Computed values

At the DFT-r2SCAN level, triclinic Ag2TlBiI4Br2 [P1, #1] (with the lattice vectors of Na2TlBiI4Br2) shows a lowest zone-center optical phonon frequency (negative if imaginary) of 22.62 cm⁻¹, a direction-averaged optical dielectric constant of 5.003 and a static refractive index n(0) averaged over directions of 2.237.
According to r2SCAN+D4, monoclinic CsRb5Au2Br4 [C2/m, #12] ((001) plane strained biaxially by -1.5%) has an atomic volume of 41.8 Å³ per atom.
At the MS0 level, rhombohedral Al3B2As5 [R3m, #160] ((10-10) plane strained biaxially by +2.4%) shows an atomic volume of 20.0 Å³ per atom.
According to DFT-r2SCAN, monoclinic Ti2VCN2 [Cm, #8] (remark: doubtful) has a Drude ħω_p (rms average over x, y and z) of 2.369 eV and a ρ × λ (directional average) of 19.38 10⁻¹⁶ Ω m².
At the WC level, monoclinic Sr2LaNbO6 [C2/m, #12] (remark: doubtful: it includes the strain energy of another functional's geometry) shows a formation energy per atom of -3.09 eV per atom.
According to vdW-DF3-opt1, Mg3Zn3Se5Te [P3m1] has a CBM effective mass of 0.13 m0.
According to HISS, triclinic AgAl7 [P-1, #2] has a calculated bandgap energy of 0.00 eV.
At the DFT (LDA) level, trigonal GaB2Sb3 [P3m1, #156] shows a calculated bandgap energy of 0.00 eV.
At the PET-OMAD-S (machine-learned potential) level, tetragonal SrLi [P4/mmm, #123] shows a bulk modulus B of 12 GPa.
At the DFT-HSE06 level, monoclinic PtCuTe4 [P2/m, #10] shows an atomic volume of 25.0 Å³ per atom.
At the rev-vdW-DF2 level, monoclinic K3Ag2AuCl6 [C2/m, #12] shows an atomic volume of 36.9 Å³ per atom.
At the LDA+U level, tetragonal SrCuCl4 [I4/mcm, #140] (remark: not the ground state) shows a largest local spin magnetic moment μ_spin of 0.533 Bohr magnetons.
According to DFT-PBEsol, tetragonal Hf2Ti2CN3 [P4mm, #99] has an atomic volume of 10.6 Å³ per atom.
According to WC, rhombohedral CsRbS [R-3m, #166] has a calculated Eg (direct) of 2.255 eV.
According to mBJ, tetragonal CsMg4PAs2 [P4/mmm, #123] has a direction-averaged hole mass mh (harmonic mean) of 1.237 m0.
According to DFT-HSE06, monoclinic InGaAl4N3P3 [Cm, #8] (+1.5% axial strain in the [100] direction) has a calculated bandgap energy of 0.93 eV.
At the DFT-HSE06 level, orthorhombic hafnium oxide [Pca2_1, #29] (-4.5% [001] uniaxial strain, lateral dimensions fixed) shows a calculated bandgap energy of 6.20 eV. Measurements on unstrained HfO2 (amorphous) find a band gap of 5.7 eV (electron energy loss spectroscopy).
According to DFT-PBEsol, orthorhombic K2Li2ZrSe4 [C222, #21] has an atomic volume of 27.7 Å³ per atom.
At the GW (G0W0 from PBEsol) level, cubic LiTiRhSi [F-43m, #216] shows a calculated Eg (direct) of 2.116 eV.
At the DFT-r2SCAN level, SrCa3Ru4P4 [I4mm] (remark: doubtful: the cell and its end members may not have kept one structure) shows a mixing enthalpy with respect to P4/nmm SrRuP and P4/nmm CaRuP of -2.730 meV atom⁻¹.
At the PET-MAD-S 1.6 (machine-learned potential) level, trigonal Sn3Ge8Si [P3m1, #156] shows a lowest zone-center optical phonon frequency (negative if imaginary) of 32.03 cm⁻¹.
At the DFT-PBEsol level, hexagonal RbBeAs [P-6m2, #187] (remark: without LO-TO splitting) shows a highest Γ-point phonon frequency of 531 cm⁻¹.
According to SevenNet-l3i5 (machine-learned potential), tetragonal Zr6CN5 [P4/mmm, #123] has a polycrystalline shear modulus in the Voigt-Reuss-Hill approximation of 124.8 GPa, a polycrystalline Young's modulus (Hill) of 319.5 GPa, a single-crystal elastic constant C11 of 404.0 GPa, a single-crystal elastic constant C12 of 197.4 GPa, a single-crystal elastic constant C13 of 131.7 GPa and a single-crystal elastic constant C33 of 446.8 GPa.
According to DFT-r2SCAN, orthorhombic iron palladium [Fddd, #70] has an atomic volume of 13.8 Å³ per atom.